First-principles data

Calculations on Zr2MoAg in P4/mmm with mBEEF yield a formation energy of -0.14 eV per atom.

Calculations on Be2Zn3S4Se in I-4m2, tetragonal with TASK yield a calculated band gap of 4.22 eV.

Calculations on NaZnSeH in R-3m, rhombohedral (+0.75% (11-20) biaxial strain) with DFT (r2SCAN) yield a volume of 18.5 Å³ per atom.

Calculations on HfW2O8 (hafnium tungsten oxide) in P-3m1, trigonal with r2SCAN+rVV10 (remark: doubtful: it relaxed to a cell whose proportions differ from the given one's by over 8%) yield a formation energy of -2.67 eV per atom.

Calculations on CsLiSO4 in F-43m, cubic with MACE-MPA-0 (machine-learned potential) (remark: without LO-TO splitting) yield a highest zone-center phonon of 1066 cm⁻¹.

Calculations on the Mo-Co compound MoCo8 in I4/mmm, tetragonal with DFT-PBEsol yield a magnetic moment of 0.99 μB per atom.

Calculations on MgCdO2 (magnesium cadmium oxide) in R-3m, rhombohedral (-1% (0001) biaxial strain) with rev-vdW-DF2 yield a volume of 11.2 Å³ per atom.

With hybrid DFT (HSE06), we obtain for Cd3Zn2Se2Te3 in Imm2, orthorhombic (+2% (010) biaxial strain) a calculated smallest direct gap of 1.303 eV, an energy relative to the unstrained cell of 5.980 meV/atom and a mean in-plane stress, positive in tension of 1.577 GPa.

With DFT-PBEsol, we obtain for the Mg-Zr compound MgZr3 in Pmmn, orthorhombic a volume of 21.8 Å³ per atom.

With PBE0, we obtain for MgCu2HfTe4 (magnesium copper hafnium telluride) in I-42m, tetragonal a volume of 30.3 Å³ per atom.

Calculations on Hf3ZrGe4Sb4 in I4mm, tetragonal (at 3 GPa) with PET-OMat-S (machine-learned potential) yield a lowest optical phonon at the zone centre (negative if imaginary) of 79.00 cm⁻¹.

Calculations on AgC2N3 in Pnma, orthorhombic (+2% biaxial (001) strain at constant perpendicular cell length) with DFT (r2SCAN) yield a mean distance to the nearest neighbour of 1.338 Å, a shortest distance from C to its first shell of neighbours of 1.167 Å and a longest distance from C to its first shell of neighbours of 1.287 Å.

With DFT (r2SCAN), we obtain for InGa4PSb4 in I-4, tetragonal a calculated smallest direct gap of 0.545 eV.

With DFT-PBEsol, we obtain for BSiPN4 in R3 (remark: without LO-TO splitting) a highest zone-center phonon of 1372 cm⁻¹.

With DFT (LDA), we obtain for Mg2CdHgS2Se2 in Pmm2, orthorhombic (+3% (010) biaxial strain) a calculated smallest direct gap of 0.942 eV.

With DFT-PBEsol, we obtain for Fr3CsAt4 in Im-3m, cubic a static dielectric constant of 8.2.